- InCu3Sr2Ge4 in P-4m2: DFT-r2SCAN Im ε_inter at ħω = 0.5 eV 62, Im ε_inter at ħω = 0.75 eV 27, Im ε_inter at ħω = 1 eV 16, Im ε_inter at ħω = 1.25 eV 11, Im ε_inter at ħω = 1.5 eV 12, Im ε_inter at ħω = 2 eV 14
- Sr2Pd4Ge3As in P-4m2: DFT-r2SCAN Im ε_inter at ħω = 0.5 eV 58, Im ε_inter at ħω = 0.75 eV 49, Im ε_inter at ħω = 1 eV 38, Im ε_inter at ħω = 1.25 eV 26, Im ε_inter at ħω = 1.5 eV 20, Im ε_inter at ħω = 2 eV 10
- Rh4Ca3P4 in Immm: DFT-r2SCAN Im ε_inter at ħω = 3 eV 8.6, Im ε_inter at ħω = 5 eV 5.8
- Ca4Ni3C3N2 in C2/m: DFT-r2SCAN Im ε_inter at ħω = 3 eV 5.8, Im ε_inter at ħω = 5 eV 3.8
- La4SiTeSe2 in P2/m: r2SCAN+rVV10 Im ε_inter at ħω = 0.5 eV 14, Im ε_inter at ħω = 0.75 eV 6.2, Im ε_inter at ħω = 1 eV 3.7, Im ε_inter at ħω = 1.25 eV 3.9, Im ε_inter at ħω = 1.5 eV 6.1, Im ε_inter at ħω = 2 eV 5.6
- Ni3Zr2 in Cmce: DFT-r2SCAN Im ε_inter at ħω = 0.5 eV 78, Im ε_inter at ħω = 0.75 eV 54, Im ε_inter at ħω = 1 eV 49, Im ε_inter at ħω = 1.25 eV 42, Im ε_inter at ħω = 1.5 eV 37, Im ε_inter at ħω = 2 eV 29
- ReB2-type tungsten diboride: DFT-r2SCAN Im ε_inter at ħω = 0.5 eV 39, Im ε_inter at ħω = 0.75 eV 23, Im ε_inter at ħω = 1 eV 22, Im ε_inter at ħω = 1.25 eV 21, Im ε_inter at ħω = 1.5 eV 22, Im ε_inter at ħω = 2 eV 28
- Al4Rh5Ta in P4/mmm: DFT-r2SCAN Im ε_inter at ħω = 3 eV 13, Im ε_inter at ħω = 5 eV 7.9
- Al2Pt4La3 in C2/m: DFT-r2SCAN Im ε_inter at ħω = 3 eV 10, Im ε_inter at ħω = 5 eV 8.0
- GaPd4La2Sb3 in P-4m2: DFT-r2SCAN Im ε_inter at ħω = 3 eV 9.6, Im ε_inter at ħω = 5 eV 6.8
- CuRhBa2 in Amm2: DFT-r2SCAN Im ε_inter at ħω = 3 eV 10, Im ε_inter at ħω = 5 eV 3.6
- PdY4PS2 in P2/m: DFT-r2SCAN Im ε_inter at ħω = 3 eV 7.0, Im ε_inter at ħω = 5 eV 7.1